Computed values

At the level of a mean-field microkinetic model on rev-vdW-DF2 (worse than guessing on published processes), thermal ALD of Mo on Mo(110) from MoH2(EtCp)2, then HI, then H2 (doses: 10 Pa for 2 s then 100 Pa for 10 s then 100 Pa for 10 s, with 5 s purges) (remark: this model missed its lab check; the precursor already loosens a ligand as it lands; the model has no sink for the precursor's carbon, so any that stays limits growth; no growth of Mo, with solid C favoured; that may be false, as this functional puts deposition too far uphill) shows a net Mo growth per cycle (200 °C) of 0.00 atoms/nm².
At the level of a mean-field microkinetic model on r²SCAN+rVV10//rev-vdW-DF2 (worse than guessing on published processes), thermal ALD of MoSi₂ on Si-terminated hexagonal MoSi₂(101̄1) by sequential exposure to MoBr₄, SiCl₄ and H₂ (doses: 10 Pa for 2 s then 100 Pa for 10 s then 100 Pa for 10 s, with 5 s purges) (remark: this model missed its lab check; growth from the precursor alone may be false; some by-products' volatility is assumed; saturation is unsure, as dense layers rebuild the surface; no growth of MoSi2, with solid MoBr2 favoured; that may be false, as this functional puts deposition too far uphill; not yet steady) shows a net Mo growth per cycle (200 °C) of 0.00 atoms/nm² and a net Si growth per cycle (200 °C) of 0.00 atoms/nm².